Compound  System  Theory  Remark  Result
Ir(111), with a quarter layer of O in fcc hollows (2×2)  Br atom (bonded to 3 Ir of the surface) of reacted TiBr4 (split into Br3Ti (on Ir and O) and Br (on Ir)), coverage 0.98 per nm²  RPBE ΔSCF on r2SCAN+rVV10 geometries  not checked against measurements; other products may be lower  BE(Br 3d5/2) + Φ(adsorbate-free surface) − BE(Br 3d5/2, Br bonded to Ti in TiBr4 gas) -1.39 eV
bare Co(0001)  Br atom (bonded to Hf, and to Co of the surface; one of 2 alike) of intact adsorbed HfBr4, coverage 1.19 per nm²  RPBE ΔSCF on r2SCAN+rVV10 geometries  not checked against measurements  BE(Br 3d5/2) + Φ(adsorbate-free surface) − BE(Br 3d5/2, Br bonded to Hf in HfBr4 gas) -2.28 eV
uncovered (111) face of rhodium  Br atom (bonded to Si) of intact adsorbed SiBr4, surface coverage 1.01 nm⁻²  r2SCAN ΔSCF on r2SCAN+rVV10 geometries  not checked against measurements; at best metastable, as a reacted form is lower; a charge-transfer final state, so the main line may lie higher  BE(Br 3d5/2) + Φ(adsorbate-free surface) − BE(Br 3d5/2, Br bonded to Si in SiBr4 gas) -1.11 eV; electronic relaxation part of the work-function-corrected bromine 3d5/2 XPS shift vs. Br attached to Si in SiBr4 vapour (Φ of the adsorbate-free surface added) -2.35 eV
clean NiSi(010) slab (Miller indices referred to the Pnma cell with b shortest)  Br atom (in Br3Ti; bonded to Ti, and to Si of the surface) of reacted TiBr4 (split into Br3Ti (on Ni and Si) and Br (on Si)), surface coverage 0.89 nm⁻²  r2SCAN ΔSCF on r2SCAN+rVV10 geometries  not checked against measurements; the thin slab distorts; the surface is metastable, as it has a lower form; other products may be lower  BE(Br 3d5/2) + Φ(adsorbate-free surface) − BE(Br 3d5/2, Br bonded to Ti in TiBr4 gas) -2.14 eV; Br 3d5/2 BE shift, initial-state part (adsorbate-free surface WF added, reference: Br bonded to Ti in gas-phase TiBr4) 0.08 eV; electronic relaxation part of the work-function-corrected bromine 3d5/2 XPS shift vs. Br attached to Ti in TiBr4 vapour (Φ of the adsorbate-free surface added) -2.22 eV